Computed values

PBEsol run on In2PSb [P-4m2] finished: a-axis length = 4.377 Å, unit-cell parameter c = 6.213 Å
r2SCAN run on galena (lead sulfide) [Fm-3m] (remark: doubtful: it includes the strain energy of another functional's geometry) finished: formation energy from the elements = -0.7 eV/atom [experiment: formation enthalpy = -24 kcal/mol (galena, 298 K)]
PBE+D3(BJ) run on ZB indium phosphide, Sn_In center, 6.25% Sn-doped finished: calculated largest E_g near the Fermi energy = 0.302 eV, calculated electronic gap between occupied and empty levels = 0.000 eV [experiment: undoped InP (cubic (-43m), F-43m): band gap = 1.35 eV]
PET-OMat-S (machine-learned potential) run on Ge3Si2C3 [P3m1] finished: atomic volume = 14 A^3/atom